Simulation summary

| Compound | Space group | System | Method | Remark | Result |
|---|---|---|---|---|---|
| RbMgCrF6 | P312 | Cr-site Ni, on 1 of 6 sublattice sites | r²SCAN | doubtful: the run may have ended in a false, metastable or unconverged electronic or spin state | mean dopant-site bond length (CN = 6) 1.966 Å |
| Hf2ZrSnSe8 | P3m1 | Sn-site Al, on 1 of 4 sublattice sites | rVV10 | doubtful: the moment doesn't fit the electron count, so bands are partly filled on this k-mesh | total spin magnetic moment of the cell 0.769 μB; maximum atom-resolved spin moment 0.088 μB |
| CsCaN3O6 | R3 | neutral Xe interstitial, 44-atom cell | HSE | - | computed largest energy gap near the Fermi level 4.103 eV; computed ε(lowest unoccupied) − ε(highest occupied) 4.103 eV |
| SrAlNbO5 | C2/c | Ta substituting for Nb, 1 in 4 | TM | doubtful: it includes the strain energy of another functional's geometry | substitution energy -0.6 eV |
| SrRuAgP | P4/nmm | - | mBEEF | doubtful: it includes the strain energy of another functional's geometry | enthalpy of formation -0.7 eV/atom |
| TiCoNi6 | P4/mmm | Li substituting for Ni (site 1 of 2), 1 in 24 | r²SCAN | - | lattice parameter a 5.020 Å; c-axis lattice parameter 3.518 Å; mean dopant-site bond length (CN = 12) 2.521 Å; change in average atomic volume 0.234 % |
| NaNiAsO4 | R-3 | O-site H (3-fold site), on 1 of 24 sublattice sites | GGA-PBEsol | - | total spin magnetic moment of the cell 11 μB; maximum atom-resolved spin moment 1.566 μB |
| Hf6Fe5Ni | Immm | (0 0 1) surface plane, 6.6 Å thick | GGA-PBEsol | - | E_vac − EF 4.3 eV |
| YCu4Al2 | I4/mmm | (101) surface, 4.0 Å film | r²SCAN+SOC | - | near-Fermi-level density of states (DOS, window half-width ≈ 0.2 eV) 0.490 states/eV per atom |
| RhGaSe3 | - | Ga-site Sn in a sheet, on 1 of 4 sublattice sites | HSE | doubtful: it includes the strain energy of another functional's geometry | substitution energy 1.3 eV |
| Ca4MgIn3 | R-3m | Ag substituting for Mg, 1 in 4 | r²SCAN+SOC | - | substitution energy -0.2 eV |
| Sc2Pd3Al | P-3m1 | (10-10) surface plane, 3.9 Å thick | r²SCAN | - | E_vac − EF 3.7 eV |
| Li9NS3 | Pm-3m | neutral N-on-S antisite, 52-atom cell | HSE | - | computed largest energy gap near the Fermi level 1.742 eV; computed ε(lowest unoccupied) − ε(highest occupied) 1.568 eV; total spin magnetic moment of the cell 1 μB; maximum atom-resolved spin moment 0.728 μB |
| Ba4SrAu | P21/m | Pd substituting for Au, 1 in 4 | r²SCAN | - | substitution energy 0.4 eV |
| Cs2K2NiO4 | Cm | - | HSE | - | mean atomic volume 22 A^3/atom |
| ordered SnS1.5Se0.5 | C2/m | free-standing 2D crystal, 2L | HSE06+D3 | - | VBM depth below vacuum 6.8 eV |